{"compound": "amorphous indium zinc oxide with an atomic In:Zn ratio of 1:2", "system": "O atom (bonded to 3 In and 1 Zn at 2.02 to 2.26 Å), melt-quench model no. 3, without defects", "method": "r2SCAN", "remark": "such values missed their lab check; a learned potential made the glass", "¹⁷O quadrupole coupling constant (C_Q) [MHz]": -2.71, "EFG tensor asymmetry": 0.57}
{"compound": "non-crystalline In–Ga–Zn oxide with [In]:[Ga]:[Zn] = 1:1:4", "system": "O atom (bonded to 1 In, 1 Ga and 1 Zn; 2.97 Å from the defect) at an O vacancy (charge +2; the missing O was bonded to 1 In, 1 Ga and 2 Zn; nearest metals Zn at 2.6 Å, In at 2.6 Å, Ga at 2.7 Å, Zn at 2.8 Å and Ga at 3.2 Å)", "method": "r2SCAN", "remark": "such values missed their lab check; a learned potential made the glass", "¹⁷O quadrupole coupling constant (C_Q) [MHz]": 4.51, "EFG tensor asymmetry": 0.78}
{"compound": "zinc-blende GaAs", "space_group": "F-43m", "system": "Ti on Ga's site, charge 0, spin 1/2, about D2d symmetry, nucleus: Ti with 4 As at 2.51 to 2.52 Å, part of the defect and with the most spin", "method": "HSE06", "remark": "not checked against measurements", "e²qQ/h of ⁴⁷Ti [MHz]": 38.6, "asymmetry parameter of the electric-field-gradient (EFG) tensor": 0.00}
{"compound": "MgO", "space_group": "Fm-3m", "system": "Na on Mg's site next to a vacancy of Mg, charge 0, spin 3/2, about Cs symmetry, nucleus: Mg with 6 O at 2.00 to 2.22 Å, 4.7 Å from the atom with the most spin", "method": "HSE06", "remark": "the isotropic part lacks core polarization", "isotropic hyperfine constant a(²⁵Mg) [MHz]": 1.94, "²⁵Mg axial hyperfine parameter b (A∥ = a + 2b) [MHz]": -0.28}
{"compound": "AuAl₂ (purple plague)", "space_group": "No. 225", "system": "vacancy-mediated migration of Rh, Al-site substitutional–vacancy pair, vacancy also on the Al site", "method": "r2SCAN", "remark": "not checked against measurements; activation energies built on it missed their lab check", "3D migration barrier [eV]": 2.12, "E_saddle,max (solute hops) − E_min (solute–vacancy pair) [eV]": 2.12}
{"compound": "Si (silicon)", "space_group": "No. 227", "system": "ordered alloy with Te substituting for 1 of 16 Si atoms, cell formula Si₁₅Te, SG R3m, charge 0, tensile axis [111], other σ_ij = 0", "method": "r2SCAN", "remark": "the cell distorts with no load, and only one orientation of that was followed; a metastable form, as the cell has a lower one with no load", "lateral strain ε_lat normal to the plane containing the load axis and [11̄0] at 1% longitudinal tensile strain [%]": -0.2, "lateral strain ε_lat normal to the plane containing the load axis and [11̄0] at 2.5% longitudinal tensile strain [%]": -0.5, "lateral strain ε_lat normal to the plane containing the load axis and [11̄0] at 5% longitudinal tensile strain [%]": -1.0, "lateral strain ε_lat normal to the plane containing the load axis and [11̄0] at 7.5% longitudinal tensile strain [%]": -1.4, "lateral strain ε_lat normal to the plane containing the load axis and [11̄0] at 10% longitudinal tensile strain [%]": -1.6, "lateral strain ε_lat normal to the plane containing the load axis and [11̄0] at 12.5% longitudinal tensile strain [%]": -1.8}
{"compound": "NbC (niobium carbide)", "space_group": "No. 225", "system": "diffusion of interstitial Ge", "method": "r2SCAN", "remark": "not checked against measurements", "3D migration barrier [eV]": 3.38, "solution energy at the highest saddle point, relative to bulk Ge [eV]": 11.21, "true interstitial energy above the ground-state configuration on a host lattice site [eV]": 0.98, "diffusion barrier between interstitial sites, excluding paths that rest on a host atom's site [eV]": 2.40}
{"compound": "C-type yttrium oxide", "system": "N-vacancy pair (N_O–Va_Y), defect charge +2, C1 point symmetry", "method": "PBEsol at r2SCAN's lattice", "interatomic distance d_N–O from the defect N, averaged over 2 adjacent O atoms [Å]": 1.266}